DFT results

optB88-vdW//r2SCAN+rVV10 gives the reaction Hf(NMe2)4 → HfC8H24N4(H)* (in which the surface's O-H bond parts, with what it took from the surface in brackets; Hf(NMe2)4 = tetrakis(dimethylamido)hafnium) at a full inhibitor layer of benzenethiol (bound by PhSH + OH* → C6H5S* + H2O; 4.2 per nm²) on a-HfO2 with an OH site density of 6.7 sites/nm² (1.19 nm² cell) (remark: not checked against measurements; an unconfirmed saddle; one patch of a glass that a learned potential made; other bonds change too) a transition-state energy referenced to the reactants at infinite separation of 1.48 eV, an activation barrier from the adsorbed state of 2.48 eV and a TS energy on the inhibited surface relative to that on the uninhibited surface, each at its best site of 3.75 eV.

HSE06 gives wurtzite Al0.83Sc0.17N alloyed with Ga at 33.3% of the cation sites (stress-free, one quasi-random Al24Ga16Sc8N48 cell) an ε_⊥(0) relative to c at fixed strain of 9.04 and a static dielectric constant parallel to c at constant strain, ε_∥^S of 10.93.

PBEsol on r2SCAN+rVV10 geometries gives a shorted capacitor of polar (Pca21) ZrO2 (111) between Ru(0001) electrodes (6 cation planes thick, hcp Ru strained to fit the film, abrupt single-domain model, polarization counted from cubic fluorite, polarized from bottom to top, with one O vacancy in the outermost layer at the bottom interface, one per 46 Å², neutral cell) (remark: not checked against measurements) an energy of vacancy formation (uncorrected, O2 reservoir at 0 K) of 3.44 eV.

r2SCAN+rVV10 predicts that BCl3 on Si(100)(2×1) with a single NH2 and a single H on each dimer, the NH2 groups aligned on one side of the row (coverage 0.85 per nm², intact) (remark: not checked against measurements) has an E_ad (negative values indicate attraction to the surface) of -1.49 eV.